DFT results

Task: estimate the B3LYP-D4/C-PCM result for the intermediate in the aqueous cleavage of the Si-Si bond of SiH2(OH)-Si(SiH3)3 (a cluster model of silicon) by water (3 further explicit waters, in pure water, direct path with no adduct; at this point: with the bond broken and a new group on the center).
Answer: interatomic distance r(Si-Si) for the bond to the departing group 4.202 Å